Relaxed structures from a DFT study of these cases:
- an O vacancy with added H and F near the interface of amorphous Al2O3 on β-Ga2O3(-201)
- an O vacancy near the interface of amorphous Al2O3 on β-Ga2O3(-201)

They can include metastable forms and reference structures, such as a clean host or a free molecule. Learned potentials proposed many of the starting structures, and made any amorphous part.

A periodic cell (Al48FGa60HO161, charge +2), relaxed in r2SCAN:
271
Lattice="10.5862 0 0 0.3246 10.5813 0 0 0 25.3893" pbc="T T T"
Al 0.465 9.924 0.04
Ga 5.981 8.67 0.14
Ga 3.693 6.649 0.236
Ga 7.834 0.14 0.428
Ga 9.889 2.251 0.354
Ga 1.703 4.232 0.435
O 3.392 4.848 0.814
O 5.459 6.937 0.8
O 7.617 9.069 1.037
O 1 2.665 1.072
O 6.213 4.013 1.149
O 0.414 5.51 1.071
O 4.771 9.95 1.097
O 9.597 0.467 1.177
O 3.893 1.91 1.232
O 8.398 6.13 1.165
O 6.657 1.433 1.251
O 2.616 7.691 1.281
O 10.494 8.491 1.311
O 1.855 10.427 1.313
O 8.824 3.388 1.405
Ga 6.471 5.878 2.029
Ga 4.35 3.758 2.085
Ga 2.086 1.601 2.227
Ga 1.047 7.184 2.244
Ga 8.701 8.022 2.193
Ga 3.218 9.275 2.167
Ga 5.073 0.794 2.418
Ga 7.278 2.898 2.473
Ga 9.39 4.947 2.482
Ga 10.85 10.114 2.634
O 4.947 5.305 3.131
O 2.772 3.208 3.162
O 7.132 7.359 3.166
O 3.324 0.386 3.294
O 5.513 2.526 3.328
O 9.904 6.717 3.259
O 7.67 4.64 3.352
O 2.079 6.033 3.429
O 4.293 8.192 3.418
O 1.498 8.833 3.406
O 0.637 1.079 3.489
O 9.268 9.448 3.461
O 6.461 10.26 3.507
O 8.33 1.771 3.597
O 10.528 3.931 3.572
Ga 3.792 6.498 3.949
Ga 5.994 8.539 4.009
Ga 10.015 2.266 4.145
Ga 1.668 4.359 4.064
Ga 7.8 0.106 4.151
Ga 3.194 0.537 5.147
Ga 9.755 6.897 5.125
Ga 5.378 2.663 5.181
Ga 7.559 4.785 5.196
Ga 1.384 8.968 5.242
O 4.891 0.979 5.723
O 9.259 5.226 5.733
O 7.069 3.103 5.756
O 0.844 7.299 5.751
O 3.062 9.456 5.762
O 4.223 3.855 5.935
O 1.491 4.502 5.933
O 6.41 5.978 5.941
O 3.664 6.622 5.862
O 8.611 8.072 5.948
O 5.862 8.73 5.896
O 7.687 0.278 5.994
O 2.064 1.73 5.963
O 9.871 2.405 5.996
O 10.798 10.182 5.981
Ga 4.849 5.4 6.923
Ga 1.901 6.249 6.943
Ga 7.052 7.51 6.941
Ga 4.1 8.37 6.928
Ga 0.507 1.151 6.973
Ga 8.106 2.044 6.999
Ga 2.679 3.268 6.96
Ga 10.291 4.159 6.974
Ga 9.235 9.607 6.97
Ga 6.254 10.501 6.963
O 9.318 0.797 7.999
O 6.553 1.459 8.018
O 0.918 2.918 7.991
O 8.735 3.584 8.021
O 3.104 5.04 7.977
O 0.353 5.673 8.012
O 5.277 7.145 7.963
O 2.534 7.792 7.966
O 7.46 9.253 7.984
O 4.72 9.905 7.992
O 1.53 0.098 8.241
O 3.709 2.218 8.219
O 5.876 4.35 8.215
O 8.073 6.458 8.22
O 10.262 8.56 8.231
Ga 3.239 0.526 8.75
Ga 5.398 2.667 8.765
Ga 7.571 4.785 8.764
Ga 9.777 6.875 8.763
Ga 1.384 8.98 8.756
Ga 9.198 0.934 9.835
Ga 0.788 3.071 9.834
Ga 2.967 5.181 9.828
Ga 5.153 7.295 9.809
Ga 7.341 9.403 9.828
O 2.474 3.513 10.428
O 4.646 5.638 10.435
O 6.833 7.736 10.425
O 9.017 9.852 10.443
O 0.281 1.409 10.451
O 5.856 0.02 10.614
O 3.113 0.674 10.63
O 5.28 2.802 10.643
O 10.214 4.263 10.631
O 7.456 4.923 10.648
O 9.655 7.032 10.643
O 4.001 8.472 10.618
O 1.253 9.122 10.63
O 8.053 2.123 10.662
O 1.823 6.367 10.661
Ga 1.361 0.307 11.608
Ga 6.464 1.553 11.617
Ga 8.659 3.695 11.61
Ga 5.678 4.569 11.646
Ga 0.256 5.798 11.644
Ga 7.87 6.681 11.648
Ga 2.452 7.903 11.639
Ga 10.08 8.764 11.643
Ga 4.636 10.011 11.608
Ga 3.519 2.442 11.655
O 10.716 10.315 12.632
O 4.718 1.201 12.725
O 1.969 1.841 12.662
O 6.891 3.333 12.7
O 4.135 3.983 12.684
O 9.095 5.487 12.72
O 6.327 6.086 12.71
O 8.521 8.2 12.69
O 2.878 9.639 12.67
O 0.67 7.573 12.779
O 7.49 0.504 12.872
O 9.644 2.702 12.937
O 1.263 4.728 12.873
O 5.665 8.958 12.853
O 3.442 6.888 12.958
Ga 9.217 0.955 13.246
Ga 0.808 3.043 13.39
Ga 2.951 5.184 13.431
Ga 5.152 7.3 13.433
Ga 7.354 9.389 13.418
Al 6.668 3.458 14.431
Al 2.807 9.729 14.427
Al 4.656 1.22 14.515
Al 9.076 5.773 14.465
Al 0.552 7.685 14.577
F 8.305 4.179 14.887
O 6.277 1.821 15.004
O 4.443 10.176 14.985
O 9.17 0.982 15.118
O 10.696 6.029 15.104
O 1.33 0.263 15.16
O 5.587 4.619 15.208
O 2.819 5.067 15.249
O 2.138 8.259 15.168
O 0.737 2.912 15.251
O 7.944 6.825 15.3
O 5.291 7.436 15.304
O 7.21 9.631 15.279
O 3.534 2.33 15.375
O 9.963 8.803 15.392
Al 7.524 0.808 15.93
Al 6.388 6.155 15.915
Al 1.916 1.728 16.017
Al 4.017 3.949 16.102
Al 10.632 10.361 16.062
Al 5.505 9.084 16.164
Al 9.807 2.688 16.345
Al 1.343 5.179 16.439
Al 8.42 8.39 16.453
O 8.031 2.492 16.812
Al 2.289 8.293 16.976
O 5.364 0.307 17.165
O 10.618 1.327 17.152
O 10.475 4.186 17.2
O 8.59 10.329 17.239
O 6.968 5.311 17.338
O 1.453 6.778 17.338
O 3.886 9.031 17.266
O 2.654 4.191 17.426
O 6.694 8.201 17.356
O 0.995 9.457 17.45
O 2.472 1.049 17.605
O 5.117 3.562 17.637
O 9.272 7.26 17.704
H 5.843 0.913 17.804
Al 3.832 0.056 18.049
Al 6.994 3.471 17.989
Al 0.933 0.412 18.362
Al 8.224 5.97 18.371
Al 3.828 4.125 18.721
Al 0.306 7.432 18.707
Al 7.865 0.455 18.879
O 8.444 4.248 18.95
O 6.613 1.818 18.96
Al 10.207 4.109 18.957
Al 6.606 8.273 19.155
O 4.197 5.57 19.64
O 10.655 5.759 19.558
O 2.092 7.879 19.613
O 4.33 0.426 19.712
O 7.47 6.802 19.728
O 4.897 8.358 19.717
O 0.489 2.86 19.837
O 7.569 9.61 19.751
O 9.239 0.694 19.855
O 10.297 8.584 19.942
O 1.218 0.121 19.997
O 3.502 2.925 19.969
Al 3.602 7.165 20.132
Al 5.222 2.05 20.249
Al 1.962 3.063 20.815
O 5.852 3.682 20.893
Al 1.24 9.059 20.899
Al 9.079 9.557 20.947
Al 4.41 9.698 20.864
Al 10.576 1.253 20.963
Al 5.055 5.27 21.313
Al 0.331 5.816 21.316
Al 7.993 6.476 21.413
O 1.68 4.659 21.646
O 9.25 5.215 21.827
O 4.103 6.829 21.801
O 2.919 9.382 21.808
O 5.443 1.446 21.932
O 10.612 10.217 21.94
O 1.59 1.818 21.954
O 0.911 7.326 22.003
O 8.652 8.008 21.959
O 6.415 6.204 22.079
O 5.58 9.282 22.093
O 9.515 2.192 22.233
O 8.165 10.556 22.301
Al 5.631 3.098 22.743
O 4.297 4.347 22.696
Al 6.184 0.047 22.755
Al 8.906 3.714 22.904
Al 5.493 7.609 22.852
Al 9.264 0.641 23.246
Al 2.673 4.744 23.158
O 7.201 3.681 23.467
Al 3.106 9.387 23.604
Al 1.752 1.708 23.692
Al 0.991 7.348 23.75
Al 8.634 8.249 23.724
O 6.923 7.924 24.01
O 3.069 0.515 24.102
O 2.078 3.398 24.14
O 2.213 6.114 24.2
O 9.88 7.008 24.245
O 4.277 8.134 24.198
O 1.524 8.932 24.277
O 0.247 1.012 24.356
O 5.284 2.39 24.383
O 9.767 4.127 24.407
O 9.412 9.71 24.406
O 6.217 10.478 24.502
O 8.27 1.659 24.669
Al 6.822 2.868 25.144
Al 4.504 0.953 25.152
Al 9.591 5.63 25.311

A periodic cell (Al48FGa60HO161, charge +2), relaxed in r2SCAN:
271
Lattice="10.5862 0 0 0.3246 10.5813 0 0 0 25.3893" pbc="T T T"
Al 0.459 9.929 0.035
Ga 5.969 8.675 0.136
Ga 3.683 6.653 0.229
Ga 7.831 0.139 0.432
Ga 9.883 2.25 0.355
Ga 1.696 4.231 0.445
O 3.385 4.851 0.817
O 5.451 6.938 0.791
O 7.608 9.068 1.036
O 0.993 2.665 1.08
O 0.405 5.51 1.072
O 4.765 9.952 1.104
O 9.592 0.466 1.18
O 3.886 1.91 1.242
O 6.209 4.014 1.159
O 8.393 6.131 1.165
O 6.656 1.431 1.263
O 2.612 7.692 1.281
O 10.491 8.49 1.307
O 1.851 10.428 1.313
O 8.818 3.384 1.405
Ga 6.466 5.879 2.022
Ga 4.347 3.759 2.087
Ga 2.085 1.599 2.231
Ga 1.044 7.183 2.241
Ga 8.698 8.02 2.188
Ga 3.215 9.274 2.166
Ga 5.074 0.791 2.421
Ga 7.278 2.896 2.482
Ga 9.39 4.944 2.478
Ga 10.851 10.111 2.631
O 4.948 5.304 3.132
O 2.773 3.208 3.167
O 7.13 7.355 3.16
O 3.325 0.383 3.298
O 5.515 2.523 3.334
O 9.905 6.714 3.257
O 7.675 4.635 3.356
O 2.078 6.033 3.43
O 4.292 8.19 3.419
O 1.5 8.83 3.404
O 0.64 1.074 3.491
O 9.269 9.444 3.456
O 6.462 10.257 3.513
O 8.333 1.769 3.605
O 10.529 3.93 3.572
Ga 3.792 6.495 3.947
Ga 5.995 8.534 4.005
Ga 7.805 0.1 4.149
Ga 10.021 2.263 4.145
Ga 1.668 4.358 4.063
Ga 3.206 0.526 5.148
Ga 9.768 6.887 5.123
Ga 5.393 2.652 5.186
Ga 7.577 4.773 5.198
Ga 1.396 8.958 5.239
O 4.902 0.97 5.73
O 9.277 5.217 5.736
O 0.858 7.289 5.748
O 7.083 3.095 5.764
O 3.075 9.443 5.761
O 1.506 4.493 5.935
O 6.428 5.964 5.949
O 3.677 6.61 5.863
O 8.624 8.066 5.938
O 5.873 8.715 5.895
O 7.702 0.268 5.993
O 2.078 1.718 5.968
O 9.895 2.397 5.998
O 4.243 3.841 5.951
O 10.811 10.171 5.977
Ga 4.866 5.392 6.925
Ga 1.914 6.242 6.944
Ga 7.071 7.502 6.936
Ga 4.113 8.356 6.927
Ga 0.522 1.137 6.973
Ga 8.128 2.028 6.995
Ga 2.691 3.257 6.96
Ga 10.316 4.149 6.976
Ga 9.253 9.592 6.968
Ga 6.271 10.486 6.96
O 9.341 0.784 7.994
O 6.569 1.447 8.012
O 0.95 2.914 8.008
O 8.762 3.569 8.01
O 3.119 5.028 7.981
O 0.372 5.664 8.014
O 5.291 7.13 7.968
O 2.55 7.779 7.968
O 7.477 9.239 7.978
O 4.739 9.888 7.989
O 1.546 0.077 8.23
O 3.717 2.207 8.227
O 5.894 4.347 8.232
O 8.1 6.454 8.21
O 10.279 8.542 8.229
Ga 3.252 0.506 8.739
Ga 5.412 2.653 8.744
Ga 7.606 4.777 8.734
Ga 9.799 6.861 8.78
Ga 1.398 8.965 8.761
Ga 9.235 0.924 9.833
Ga 2.972 5.182 9.822
Ga 5.178 7.289 9.812
Ga 7.366 9.382 9.825
Ga 0.841 3.06 9.856
O 0.327 1.39 10.432
O 4.651 5.625 10.447
O 6.86 7.715 10.427
O 9.04 9.843 10.428
O 2.536 3.512 10.48
O 5.872 0.01 10.591
O 3.132 0.647 10.616
O 8.082 2.133 10.614
O 5.29 2.798 10.637
O 10.269 4.26 10.639
O 7.521 4.925 10.617
O 1.835 6.367 10.646
O 4.012 8.45 10.618
O 1.261 9.11 10.632
O 9.677 7.011 10.66
Ga 5.788 4.575 11.511
Ga 1.361 0.287 11.62
Ga 6.527 1.528 11.57
Ga 3.561 2.367 11.636
Ga 8.713 3.68 11.622
Ga 10.096 8.764 11.649
Ga 4.652 9.99 11.598
Ga 0.298 5.787 11.676
Ga 7.92 6.673 11.678
Ga 2.463 7.884 11.652
O 6.939 3.335 12.627
O 10.708 10.317 12.636
O 4.71 1.17 12.714
O 2.018 1.82 12.659
O 6.349 6.058 12.681
O 8.539 8.201 12.677
O 2.87 9.609 12.663
O 7.509 0.5 12.838
O 1.377 4.69 12.846
O 9.137 5.439 12.756
O 0.693 7.554 12.778
O 5.688 8.945 12.821
O 9.719 2.652 12.866
O 4.373 3.89 12.916
O 3.487 6.825 12.934
Ga 9.216 0.958 13.31
Ga 0.85 3.026 13.391
Ga 5.185 7.292 13.415
Ga 7.371 9.394 13.397
Ga 3.026 5.149 13.502
Al 5.921 3.45 14.037
Al 2.743 9.716 14.422
Al 4.558 1.152 14.525
Al 9.158 5.629 14.535
Al 0.552 7.683 14.583
O 6.126 1.881 14.907
O 4.387 10.12 14.956
O 1.261 0.246 15.144
F 8.809 4.009 15.112
O 10.768 6.029 15.115
O 9.072 1.039 15.156
O 0.733 2.914 15.227
O 2.142 8.236 15.17
O 7.214 9.607 15.241
O 5.508 4.638 15.257
O 2.814 5.05 15.298
O 7.985 6.721 15.275
O 5.333 7.436 15.272
O 3.481 2.321 15.382
O 9.954 8.793 15.369
Al 6.401 6.133 15.881
Al 7.31 0.828 15.984
Al 1.829 1.707 16.017
Al 5.536 9.095 16.15
Al 10.499 10.377 16.128
Al 9.702 2.734 16.241
Al 3.966 3.923 16.18
Al 8.437 8.353 16.417
Al 1.328 5.192 16.468
O 7.939 2.387 16.931
Al 2.309 8.316 16.977
O 5.553 0.258 17.072
O 0.064 1.377 17.13
O 10.482 4.184 17.207
O 8.691 10.265 17.182
O 6.955 5.322 17.333
O 6.726 8.155 17.326
O 3.924 9.042 17.263
O 1.476 6.795 17.363
O 0.998 9.467 17.448
O 2.643 4.203 17.483
O 2.54 1.036 17.563
O 5.103 3.538 17.698
O 9.291 7.247 17.685
Al 3.99 0.107 17.933
Al 6.984 3.554 17.933
Al 1.011 0.427 18.315
H 6.008 1.383 18.261
Al 8.231 5.982 18.359
Al 0.312 7.446 18.704
Al 7.905 0.378 18.795
Al 3.81 4.134 18.772
Al 10.19 4.108 18.941
O 8.422 4.254 18.937
O 6.54 1.785 19.006
Al 6.596 8.255 19.119
O 10.634 5.766 19.558
O 2.083 7.899 19.629
O 4.339 0.443 19.669
O 4.19 5.576 19.671
O 7.464 6.797 19.717
O 4.898 8.347 19.711
O 7.561 9.592 19.707
O 9.157 0.713 19.884
O 0.443 2.876 19.864
O 10.28 8.6 19.933
O 1.162 0.161 19.975
O 3.453 2.933 20.012
Al 3.589 7.178 20.144
Al 5.106 2.061 20.329
Al 1.904 3.078 20.842
Al 4.402 9.706 20.822
Al 10.532 1.268 20.942
O 5.811 3.668 20.919
Al 1.22 9.091 20.882
Al 9.052 9.574 20.938
Al 5.038 5.28 21.337
Al 0.307 5.831 21.314
Al 7.979 6.486 21.404
O 1.655 4.675 21.663
O 9.229 5.225 21.83
O 4.084 6.842 21.816
O 2.91 9.413 21.783
O 8.634 8.018 21.949
O 10.586 10.231 21.933
O 5.378 1.446 21.978
O 1.559 1.82 21.965
O 0.892 7.337 22.002
O 6.403 6.214 22.075
O 5.558 9.293 22.076
O 9.487 2.201 22.237
O 8.135 10.56 22.305
O 4.284 4.367 22.727
Al 6.156 0.044 22.763
Al 5.607 3.109 22.779
Al 5.479 7.625 22.845
Al 8.888 3.725 22.906
Al 9.244 0.649 23.241
Al 2.653 4.758 23.17
O 7.186 3.688 23.481
Al 3.098 9.402 23.582
Al 1.735 1.715 23.696
Al 0.98 7.362 23.744
Al 8.623 8.258 23.714
O 6.911 7.939 24.001
O 3.054 0.526 24.106
O 2.063 3.406 24.146
O 2.202 6.13 24.208
O 9.869 7.019 24.243
O 4.267 8.152 24.194
O 1.517 8.947 24.266
O 0.231 1.02 24.361
O 5.274 2.399 24.412
O 9.754 4.134 24.407
O 9.401 9.716 24.404
O 6.196 10.481 24.508
O 8.257 1.66 24.675
Al 4.487 0.956 25.159
Al 6.82 2.868 25.159
Al 9.585 5.638 25.306

A periodic cell (Al48FGa60HO161, charge +2), relaxed in r2SCAN:
271
Lattice="10.5862 0 0 0.3246 10.5813 0 0 0 25.3893" pbc="T T T"
Al 0.468 9.924 0.042
Ga 5.974 8.672 0.139
Ga 3.688 6.649 0.238
Ga 7.837 0.139 0.439
Ga 9.887 2.248 0.361
Ga 1.7 4.229 0.447
O 3.39 4.847 0.815
O 5.455 6.937 0.793
O 7.615 9.064 1.032
O 0.997 2.662 1.079
O 0.412 5.509 1.074
O 4.768 9.95 1.103
O 9.597 0.466 1.183
O 3.888 1.908 1.24
O 6.209 4.014 1.16
O 8.397 6.13 1.166
O 6.658 1.432 1.26
O 2.613 7.692 1.282
O 10.494 8.489 1.311
O 1.854 10.426 1.316
O 8.813 3.386 1.4
Ga 6.465 5.879 2.03
Ga 4.348 3.759 2.091
Ga 2.085 1.599 2.235
Ga 1.046 7.184 2.248
Ga 8.699 8.019 2.194
Ga 3.216 9.274 2.172
Ga 5.071 0.793 2.426
Ga 7.275 2.898 2.486
Ga 9.386 4.946 2.484
Ga 10.85 10.111 2.637
O 4.944 5.307 3.133
O 2.769 3.21 3.164
O 7.129 7.358 3.162
O 3.322 0.384 3.3
O 5.511 2.525 3.334
O 9.902 6.716 3.26
O 7.67 4.638 3.357
O 2.078 6.032 3.43
O 4.292 8.19 3.419
O 1.498 8.831 3.409
O 0.637 1.076 3.492
O 9.266 9.446 3.46
O 6.463 10.257 3.508
O 8.332 1.767 3.6
O 10.526 3.928 3.57
Ga 3.789 6.497 3.954
Ga 5.993 8.537 4.012
Ga 1.665 4.359 4.068
Ga 7.801 0.103 4.155
Ga 10.016 2.264 4.151
Ga 9.757 6.895 5.128
Ga 3.195 0.534 5.153
Ga 5.381 2.66 5.189
Ga 7.562 4.781 5.203
Ga 1.385 8.965 5.246
O 4.894 0.975 5.725
O 9.263 5.223 5.733
O 7.073 3.099 5.758
O 0.847 7.295 5.751
O 3.064 9.451 5.763
O 4.225 3.854 5.936
O 1.492 4.499 5.935
O 6.411 5.977 5.941
O 3.665 6.62 5.865
O 8.612 8.071 5.947
O 5.863 8.727 5.898
O 7.691 0.275 5.997
O 2.064 1.727 5.966
O 9.874 2.402 6
O 10.799 10.18 5.982
Ga 4.852 5.398 6.925
Ga 1.902 6.247 6.948
Ga 7.054 7.507 6.942
Ga 4.101 8.367 6.933
Ga 0.508 1.148 6.978
Ga 8.11 2.041 7.005
Ga 2.681 3.266 6.962
Ga 10.294 4.157 6.978
Ga 9.237 9.604 6.974
Ga 6.257 10.498 6.966
O 9.322 0.793 8.005
O 6.554 1.456 8.016
O 0.922 2.915 7.994
O 8.738 3.582 8.021
O 3.106 5.037 7.978
O 0.355 5.67 8.014
O 5.279 7.143 7.964
O 2.534 7.79 7.97
O 7.464 9.249 7.984
O 4.722 9.903 7.993
O 1.533 0.093 8.24
O 3.713 2.216 8.218
O 5.881 4.348 8.213
O 8.078 6.455 8.219
O 10.266 8.554 8.231
Ga 3.241 0.524 8.752
Ga 5.402 2.665 8.765
Ga 7.575 4.782 8.768
Ga 9.78 6.871 8.768
Ga 1.385 8.978 8.763
Ga 9.205 0.928 9.845
Ga 0.796 3.064 9.837
Ga 2.973 5.179 9.829
Ga 5.159 7.292 9.811
Ga 7.349 9.396 9.829
O 2.482 3.51 10.429
O 4.653 5.634 10.433
O 6.841 7.729 10.425
O 9.025 9.844 10.442
O 0.29 1.403 10.453
O 5.864 0.017 10.609
O 3.116 0.672 10.628
O 5.29 2.802 10.641
O 10.223 4.253 10.636
O 7.468 4.92 10.649
O 9.663 7.021 10.647
O 4.003 8.47 10.614
O 1.252 9.121 10.637
O 8.056 2.125 10.653
O 1.828 6.364 10.659
Ga 1.358 0.305 11.621
Ga 6.477 1.549 11.613
Ga 8.668 3.682 11.615
Ga 5.688 4.566 11.642
Ga 0.265 5.79 11.645
Ga 7.88 6.671 11.649
Ga 2.456 7.901 11.641
Ga 4.64 10.011 11.601
Ga 3.527 2.439 11.65
Ga 10.086 8.765 11.654
O 10.709 10.32 12.647
O 4.729 1.203 12.706
O 1.982 1.837 12.668
O 6.904 3.337 12.697
O 4.149 3.977 12.688
O 9.108 5.468 12.728
O 6.335 6.082 12.706
O 8.53 8.189 12.681
O 2.88 9.637 12.668
O 0.682 7.565 12.781
O 5.673 8.959 12.841
O 7.502 0.503 12.87
O 9.651 2.686 12.944
O 1.273 4.719 12.874
O 3.452 6.879 12.947
Ga 9.217 0.949 13.319
Ga 0.814 3.034 13.394
Ga 2.961 5.178 13.427
Ga 5.161 7.301 13.422
Ga 7.366 9.386 13.395
Al 6.673 3.462 14.426
Al 2.811 9.735 14.426
Al 4.66 1.233 14.492
Al 9.108 5.733 14.473
Al 0.587 7.673 14.579
F 8.325 4.139 14.917
O 6.275 1.832 14.991
O 4.45 10.194 14.965
O 10.725 6.014 15.111
O 1.32 0.247 15.171
O 9.133 1.009 15.19
O 5.61 4.627 15.235
O 2.832 5.064 15.247
O 2.179 8.245 15.159
O 0.739 2.893 15.254
O 7.982 6.799 15.291
O 5.312 7.45 15.284
O 7.257 9.582 15.258
O 3.545 2.341 15.361
O 9.999 8.783 15.386
Al 6.41 6.196 15.928
Al 7.377 0.746 16.031
Al 1.93 1.715 16.002
Al 4.03 3.951 16.093
Al 5.561 9.108 16.144
Al 10.592 10.345 16.123
Al 9.792 2.62 16.347
Al 1.351 5.168 16.435
Al 8.465 8.345 16.418
O 8.009 2.44 16.904
Al 2.357 8.283 16.96
O 5.614 0.227 17.112
O 0.101 1.314 17.188
O 10.469 4.159 17.194
O 8.707 10.252 17.222
O 7.007 5.325 17.335
O 1.504 6.768 17.338
O 6.734 8.117 17.326
O 3.955 9.04 17.252
O 2.676 4.177 17.422
O 1.054 9.428 17.459
O 2.595 1.032 17.562
O 5.148 3.547 17.671
O 9.321 7.25 17.692
Al 4.039 0.093 17.939
Al 7.023 3.561 17.959
H 6.05 1.38 18.246
Al 1.089 0.383 18.325
Al 8.27 5.986 18.376
Al 3.831 4.117 18.727
Al 0.348 7.451 18.698
Al 7.915 0.345 18.837
Al 10.209 4.106 18.949
O 6.582 1.787 18.989
O 8.445 4.256 18.965
Al 6.605 8.235 19.123
O 10.658 5.762 19.549
O 4.199 5.558 19.649
O 2.095 7.879 19.622
O 4.367 0.433 19.676
O 7.483 6.788 19.727
O 4.905 8.336 19.704
O 7.567 9.565 19.731
O 9.165 0.697 19.915
O 0.466 2.869 19.857
O 10.299 8.59 19.938
O 1.187 0.142 19.988
O 3.47 2.925 19.983
Al 3.602 7.158 20.135
Al 5.122 2.057 20.327
Al 1.929 3.074 20.835
Al 4.418 9.692 20.826
Al 10.553 1.256 20.95
O 5.83 3.659 20.909
Al 1.234 9.071 20.898
Al 9.074 9.557 20.959
Al 5.05 5.265 21.326
Al 0.324 5.827 21.312
Al 7.993 6.476 21.416
O 1.674 4.67 21.656
O 9.249 5.218 21.828
O 4.098 6.825 21.803
O 2.927 9.397 21.786
O 10.608 10.218 21.944
O 5.399 1.44 21.974
O 1.58 1.818 21.961
O 0.909 7.333 22.003
O 8.653 8.006 21.962
O 6.413 6.201 22.075
O 5.577 9.28 22.073
O 9.507 2.193 22.241
O 8.151 10.549 22.313
O 4.293 4.348 22.712
Al 6.17 0.034 22.765
Al 5.624 3.1 22.781
Al 5.489 7.612 22.847
Al 8.904 3.717 22.91
Al 2.667 4.75 23.17
Al 9.258 0.642 23.251
O 7.199 3.682 23.479
Al 3.107 9.396 23.588
Al 1.745 1.711 23.697
Al 0.991 7.356 23.75
Al 8.632 8.252 23.728
O 6.919 7.93 24.004
O 3.064 0.521 24.103
O 2.071 3.402 24.146
O 2.214 6.124 24.203
O 9.88 7.011 24.247
O 4.276 8.143 24.189
O 1.527 8.941 24.269
O 0.242 1.014 24.362
O 5.285 2.394 24.41
O 9.766 4.13 24.41
O 9.413 9.71 24.409
O 6.201 10.474 24.506
O 8.266 1.655 24.674
Al 4.496 0.951 25.163
Al 6.829 2.865 25.166
Al 9.592 5.632 25.313
